Relaxed structures from a DFT study of OH adsorbed on Rh(111) precovered with 1.9 (MeCp) per nm²

They can include metastable forms and reference structures, such as a clean host or a free molecule. Learned potentials proposed many of the starting structures, and made any amorphous part.

A slab (C18H22ORh100), relaxed in rev-vdW-DF2 with the first 50 atoms held:
141
Lattice="13.4753 0 0 -6.7377 11.67 0 0 0 25" pbc="T T F"
Rh 0 1.556 6
Rh 2.695 1.556 6
Rh 5.39 1.556 6
Rh 8.085 1.556 6
Rh 10.78 1.556 6
Rh -1.347 3.89 6
Rh 1.348 3.89 6
Rh 4.043 3.89 6
Rh 6.738 3.89 6
Rh 9.433 3.89 6
Rh -2.695 6.224 6
Rh 0 6.224 6
Rh 2.695 6.224 6
Rh 5.39 6.224 6
Rh 8.085 6.224 6
Rh -4.043 8.558 6
Rh -1.347 8.558 6
Rh 1.348 8.558 6
Rh 4.043 8.558 6
Rh 6.738 8.558 6
Rh -5.39 10.892 6
Rh -2.695 10.892 6
Rh 0 10.892 6
Rh 2.695 10.892 6
Rh 5.39 10.892 6
Rh 1.348 0.778 8.2
Rh 4.043 0.778 8.2
Rh 6.738 0.778 8.2
Rh 9.433 0.778 8.2
Rh 12.128 0.778 8.2
Rh 0 3.112 8.2
Rh 2.695 3.112 8.2
Rh 5.39 3.112 8.2
Rh 8.085 3.112 8.2
Rh 10.78 3.112 8.2
Rh -1.347 5.446 8.2
Rh 1.348 5.446 8.2
Rh 4.043 5.446 8.2
Rh 6.738 5.446 8.2
Rh 9.433 5.446 8.2
Rh -2.695 7.78 8.2
Rh 0 7.78 8.2
Rh 2.695 7.78 8.2
Rh 5.39 7.78 8.2
Rh 8.085 7.78 8.2
Rh -4.043 10.114 8.2
Rh -1.347 10.114 8.2
Rh 1.348 10.114 8.2
Rh 4.043 10.114 8.2
Rh 6.738 10.114 8.2
Rh 9.432 7 10.346
Rh 5.387 9.336 10.347
Rh 8.082 9.338 10.346
Rh -0.001 0.023 10.373
Rh 2.704 0.003 10.352
Rh 5.401 0.001 10.362
Rh 10.775 0.004 10.364
Rh -1.347 2.333 10.373
Rh 1.335 2.332 10.367
Rh 6.738 2.339 10.366
Rh 9.439 2.333 10.359
Rh 4.039 2.352 10.382
Rh -2.683 4.668 10.374
Rh -0.009 4.671 10.379
Rh 2.698 4.657 10.377
Rh 5.389 4.667 10.379
Rh 8.082 4.66 10.374
Rh -1.364 7.002 10.401
Rh 1.348 7.004 10.382
Rh 4.055 6.99 10.363
Rh 6.744 6.977 10.415
Rh -2.677 9.33 10.362
Rh 0.002 9.329 10.374
Rh 2.68 9.32 10.38
Rh 1.342 11.662 10.364
Rh 2.684 1.538 12.514
Rh 5.392 1.533 12.504
Rh 8.086 1.552 12.519
Rh 1.362 3.889 12.504
Rh 9.411 3.85 12.486
Rh -0.001 6.216 12.506
Rh 2.689 6.232 12.505
Rh -4.059 8.617 12.495
Rh 4.059 8.563 12.507
Rh 6.737 8.585 12.524
Rh -5.386 10.895 12.518
Rh -2.717 10.91 12.505
Rh 2.712 10.903 12.506
Rh 5.393 10.862 12.503
Rh 10.77 1.536 12.613
Rh 6.74 3.875 12.611
Rh -2.723 6.245 12.563
Rh 8.125 6.265 12.56
Rh 0.009 10.907 12.617
Rh -0.003 1.538 12.739
Rh -1.348 3.898 12.669
Rh 4.036 3.866 12.733
Rh 5.408 6.241 12.697
Rh -1.365 8.566 12.695
Rh 1.369 8.565 12.733
O 9.463 6.111 14.269
C 11.273 1.876 14.643
C 6.221 4.201 14.644
C 0.016 10.309 14.648
C 0.103 2.409 14.747
C 11.419 3.348 14.667
C -0.656 3.675 14.709
C 3.902 4.691 14.744
C 6.042 5.669 14.696
C 4.637 5.97 14.726
H -4.03 7.01 14.66
C 0.689 8.039 14.745
C -0.787 8.075 14.725
C -1.191 9.456 14.693
C 12.645 1.313 14.765
C 4.858 3.612 14.752
C 1.183 9.392 14.756
H 5.288 1.505 15.027
H 10.624 4.021 14.999
H -0.251 4.611 15.098
H 6.821 6.334 15.069
H 4.213 6.895 15.118
H -1.396 7.258 15.117
H -2.153 9.825 15.054
H 2.811 10.787 15.061
H 5.539 10.862 15.055
H 10.457 1.412 15.212
H 1.11 2.346 15.166
H 7.045 3.74 15.204
H 2.893 4.607 15.157
H 1.243 7.192 15.158
H 0.035 11.248 15.217
H 3.601 1.956 15.37
C 4.642 2.299 15.449
H 3.24 9.09 15.377
H -6.27 11.374 15.414
C 12.889 0.012 15.476
C 2.432 9.831 15.466
H 12.611 0.119 16.542
H 4.903 2.403 16.52
H 2.212 9.987 16.539

A slab (C18H22ORh100), relaxed in rev-vdW-DF2 with the first 50 atoms held:
141
Lattice="13.4753 0 0 -6.7377 11.67 0 0 0 25" pbc="T T F"
Rh 0 1.556 6
Rh 2.695 1.556 6
Rh 5.39 1.556 6
Rh 8.085 1.556 6
Rh 10.78 1.556 6
Rh -1.347 3.89 6
Rh 1.348 3.89 6
Rh 4.043 3.89 6
Rh 6.738 3.89 6
Rh 9.433 3.89 6
Rh -2.695 6.224 6
Rh 0 6.224 6
Rh 2.695 6.224 6
Rh 5.39 6.224 6
Rh 8.085 6.224 6
Rh -4.043 8.558 6
Rh -1.347 8.558 6
Rh 1.348 8.558 6
Rh 4.043 8.558 6
Rh 6.738 8.558 6
Rh -5.39 10.892 6
Rh -2.695 10.892 6
Rh 0 10.892 6
Rh 2.695 10.892 6
Rh 5.39 10.892 6
Rh 1.348 0.778 8.2
Rh 4.043 0.778 8.2
Rh 6.738 0.778 8.2
Rh 9.433 0.778 8.2
Rh 12.128 0.778 8.2
Rh 0 3.112 8.2
Rh 2.695 3.112 8.2
Rh 5.39 3.112 8.2
Rh 8.085 3.112 8.2
Rh 10.78 3.112 8.2
Rh -1.347 5.446 8.2
Rh 1.348 5.446 8.2
Rh 4.043 5.446 8.2
Rh 6.738 5.446 8.2
Rh 9.433 5.446 8.2
Rh -2.695 7.78 8.2
Rh 0 7.78 8.2
Rh 2.695 7.78 8.2
Rh 5.39 7.78 8.2
Rh 8.085 7.78 8.2
Rh -4.043 10.114 8.2
Rh -1.347 10.114 8.2
Rh 1.348 10.114 8.2
Rh 4.043 10.114 8.2
Rh 6.738 10.114 8.2
Rh 8.076 0.004 10.348
Rh 0.006 0.001 10.371
Rh 10.786 0.013 10.357
Rh -1.345 2.334 10.373
Rh 1.336 2.32 10.37
Rh 4.041 2.345 10.372
Rh 9.442 2.338 10.361
Rh 6.736 2.354 10.38
Rh -2.677 4.67 10.385
Rh -0.01 4.662 10.374
Rh 2.697 4.654 10.373
Rh 5.392 4.662 10.37
Rh 8.079 4.662 10.383
Rh -1.35 7.012 10.366
Rh 1.347 6.996 10.358
Rh 4.049 6.995 10.363
Rh 6.733 6.995 10.357
Rh 9.426 7.007 10.379
Rh -5.379 9.318 10.378
Rh -2.69 9.331 10.378
Rh 0.009 9.316 10.411
Rh 2.697 9.337 10.351
Rh 5.372 9.329 10.394
Rh -4.034 11.662 10.359
Rh -1.353 11.667 10.366
Rh 2.697 1.539 12.51
Rh 5.387 1.531 12.506
Rh 8.09 1.556 12.514
Rh 1.351 3.888 12.503
Rh 9.414 3.897 12.506
Rh -2.694 6.215 12.507
Rh -0.003 6.223 12.512
Rh 2.663 6.19 12.483
Rh 8.09 6.238 12.512
Rh 6.722 8.551 12.521
Rh -5.399 10.896 12.5
Rh 0.028 10.919 12.51
Rh 2.691 10.947 12.504
Rh 5.387 10.871 12.509
Rh 10.764 1.563 12.616
Rh 5.391 6.232 12.573
Rh 1.382 8.568 12.586
Rh 4.037 8.583 12.584
Rh -2.698 10.907 12.615
Rh 0.003 1.534 12.683
Rh -1.354 3.904 12.746
Rh 4.025 3.877 12.697
Rh 6.739 3.887 12.744
Rh -4.059 8.561 12.745
Rh -1.319 8.56 12.68
O 2.72 8.383 14.25
C 11.281 1.86 14.648
C 5.341 5.741 14.62
C -2.665 10.306 14.644
C 12.611 1.217 14.679
C 0.152 2.234 14.717
C -0.529 3.544 14.747
C 4.613 3.487 14.739
C 4.163 4.852 14.673
C 6.521 4.858 14.718
C -3.364 8.044 14.75
C -1.887 8.064 14.719
H 2.722 9.257 14.694
C -1.469 9.438 14.68
C 11.523 3.324 14.769
C 6.099 3.482 14.798
C -3.841 9.402 14.762
H 12.747 0.193 15.034
H 9.543 4.158 15.045
H 3.189 5.201 15.023
H -0.498 9.791 15.033
H 1.159 2.093 15.115
H 7.476 5.216 15.108
H 5.322 6.707 15.137
H -1.276 7.248 15.109
H -5.444 10.818 15.073
H 6.507 1.401 15.235
H 10.454 1.41 15.212
H 4.031 2.665 15.163
H -0.05 4.437 15.157
H -3.928 7.208 15.17
H -2.665 11.246 15.212
H 7.913 2.471 15.418
H 7.576 9.122 15.387
C 10.551 4.207 15.497
H -2.6 5.256 15.485
C -5.083 9.854 15.476
C 6.825 2.405 15.559
H 10.463 3.876 16.549
H -4.856 10.006 16.549
H 6.608 2.502 16.64

A slab (C18H22ORh100), relaxed in rev-vdW-DF2 with the first 50 atoms held:
141
Lattice="13.4753 0 0 -6.7377 11.67 0 0 0 25" pbc="T T F"
Rh 0 1.556 6
Rh 2.695 1.556 6
Rh 5.39 1.556 6
Rh 8.085 1.556 6
Rh 10.78 1.556 6
Rh -1.347 3.89 6
Rh 1.348 3.89 6
Rh 4.043 3.89 6
Rh 6.738 3.89 6
Rh 9.433 3.89 6
Rh -2.695 6.224 6
Rh 0 6.224 6
Rh 2.695 6.224 6
Rh 5.39 6.224 6
Rh 8.085 6.224 6
Rh -4.043 8.558 6
Rh -1.347 8.558 6
Rh 1.348 8.558 6
Rh 4.043 8.558 6
Rh 6.738 8.558 6
Rh -5.39 10.892 6
Rh -2.695 10.892 6
Rh 0 10.892 6
Rh 2.695 10.892 6
Rh 5.39 10.892 6
Rh 1.348 0.778 8.2
Rh 4.043 0.778 8.2
Rh 6.738 0.778 8.2
Rh 9.433 0.778 8.2
Rh 12.128 0.778 8.2
Rh 0 3.112 8.2
Rh 2.695 3.112 8.2
Rh 5.39 3.112 8.2
Rh 8.085 3.112 8.2
Rh 10.78 3.112 8.2
Rh -1.347 5.446 8.2
Rh 1.348 5.446 8.2
Rh 4.043 5.446 8.2
Rh 6.738 5.446 8.2
Rh 9.433 5.446 8.2
Rh -2.695 7.78 8.2
Rh 0 7.78 8.2
Rh 2.695 7.78 8.2
Rh 5.39 7.78 8.2
Rh 8.085 7.78 8.2
Rh -4.043 10.114 8.2
Rh -1.347 10.114 8.2
Rh 1.348 10.114 8.2
Rh 4.043 10.114 8.2
Rh 6.738 10.114 8.2
Rh 0.001 0.02 10.373
Rh 2.705 0.001 10.352
Rh 5.402 0.002 10.362
Rh 10.78 0.002 10.365
Rh -1.347 2.336 10.375
Rh 1.336 2.332 10.366
Rh 6.738 2.341 10.366
Rh 9.439 2.329 10.365
Rh 4.04 2.354 10.382
Rh -2.682 4.665 10.371
Rh -0.007 4.672 10.379
Rh 2.698 4.659 10.376
Rh 5.389 4.668 10.374
Rh 8.081 4.663 10.368
Rh -1.345 7.016 10.364
Rh 1.353 7.008 10.379
Rh 4.054 6.992 10.363
Rh 6.728 7.009 10.393
Rh 9.428 6.996 10.351
Rh -2.683 9.328 10.367
Rh 0.006 9.334 10.375
Rh 2.688 9.323 10.381
Rh 5.406 9.331 10.378
Rh 8.08 9.335 10.37
Rh 1.344 11.666 10.365
Rh 2.686 1.538 12.514
Rh 5.39 1.528 12.506
Rh 8.087 1.556 12.521
Rh 1.36 3.89 12.505
Rh 9.411 3.903 12.509
Rh -2.711 6.236 12.512
Rh -0.003 6.219 12.503
Rh 2.683 6.23 12.504
Rh 8.114 6.237 12.507
Rh -4.044 8.557 12.512
Rh 4.04 8.561 12.507
Rh -5.372 10.908 12.513
Rh -2.719 10.902 12.505
Rh 2.709 10.91 12.506
Rh 5.387 10.88 12.5
Rh 10.769 1.544 12.618
Rh 6.745 3.865 12.602
Rh 6.729 8.576 12.627
Rh 0.008 10.908 12.618
Rh 0 1.546 12.737
Rh -1.36 3.915 12.68
Rh 4.035 3.867 12.738
Rh 5.389 6.219 12.655
Rh -1.368 8.561 12.69
Rh 1.365 8.564 12.731
C 11.28 1.875 14.645
C 6.229 4.139 14.638
O 6.823 8.541 14.62
C 0.01 10.301 14.647
C 0.105 2.437 14.742
C 11.411 3.347 14.676
C -0.669 3.694 14.712
C 3.941 4.739 14.747
C 6.125 5.608 14.661
C 4.739 5.981 14.707
C 0.685 8.031 14.742
C -0.791 8.066 14.721
C -1.195 9.446 14.689
C 12.66 1.329 14.764
C 4.841 3.614 14.758
C 1.179 9.385 14.755
H 7.541 9.159 14.858
H 10.608 3.997 15.03
H 6.926 6.279 14.978
H 5.184 1.495 15.059
H -0.272 4.631 15.108
H 4.383 6.934 15.103
H -1.404 7.253 15.116
H -2.159 9.81 15.05
H 2.808 10.781 15.051
H 5.623 10.859 15.075
H 10.474 1.399 15.218
H 1.112 2.384 15.161
H 7.035 3.64 15.192
H 2.931 4.707 15.163
H 1.241 7.185 15.153
H 0.028 11.239 15.217
H 3.516 2.016 15.388
H 3.242 9.084 15.365
C 12.925 0.042 15.491
C 4.57 2.318 15.469
C 2.433 9.823 15.457
H -6.22 11.452 15.458
H 4.827 2.424 16.541
H 2.22 9.98 16.532
H 12.625 0.151 16.551
